At the r2SCAN level, monoclinic CuAu3Al in No. 12 shows an abs(CQ) for Al of 7.53 MHz and a highest NQR transition frequency for Al of 2.22 MHz.
According to r2SCAN, orthorhombic CaPd5Si2 in No. 71 has a Pd–Si nearest-neighbor distance of 2.35 Å and a Ca–Pd nearest-neighbor distance of 3.22 Å.
At the r2SCAN level, Hf2ZrV9 in R-3m shows a net magnetization of 0.0 μ_B/atom.
According to r2SCAN, Ir4Au2B3 in Amm2 has an average atomic basin volume of iridium from Bader analysis of 15.3 Å^3, an average atomic basin volume of gold from Bader analysis of 17.1 Å^3 and an average atomic basin volume of boron from Bader analysis of 6.0 Å^3.
At the r²SCAN shifted to the HSE06 gap level, monoclinic CaAg2MgF6 in No. 14 shows a photon energy hν at the 1 per micron onset of direct absorption of 5.04 eV, a calculated absorption onset energy minus bandgap of 0.75 eV, a photon energy hν at the 10 per micron onset of direct absorption of 7.07 eV, a direct optical absorption coefficient α at λ = 589 nm of 0.00 per μm and a photovoltaic efficiency limit of a 0.5 μm film from direct optical transitions of 0.0 %.
At the r2SCAN level, La2Pd4Pt2P in I4/mmm shows a volume per atom of 19 Å^3/atom.
At the r2SCAN level, orthorhombic Y3Mg2Au3Zn in No. 38 shows a bulk modulus B0 of 82 GPa.
According to r2SCAN, monoclinic SrMg2Zn2 in No. 12 has an average Sr Bader charge of 1.33 e, an average Mg Bader charge of 0.95 e and an average Zn Bader charge of -1.61 e.
According to r2SCAN, monoclinic LaPdZn11 in No. 12 has an electron occupation of the 3d subshell per zinc atom of 10 and a mean energy of the filled zinc 3d states measured from the Fermi level of -7.56 eV.
At the r²SCAN+rVV10 shifted to the HSE06 gap level, triclinic AgCdCl6 in No. 2 shows a refractive index in the long-wavelength limit of 2.01, a high-frequency relative permittivity of 4.03, an index of refraction at 589 nm of 1.52, an optical anisotropy Δn in the long-wavelength limit of 0.478, a double refraction for 589 nm light of 0.881 and a photon energy hν at the 1 per micron onset of direct absorption of 1.57 eV.
According to r2SCAN, orthorhombic Hf2AuC in No. 63 has a volume per atom of 16 Å^3/atom.
At the r2SCAN level, tetragonal Fe3Pd4Cu in No. 139 shows a ΔHf of -0.1 eV/atom.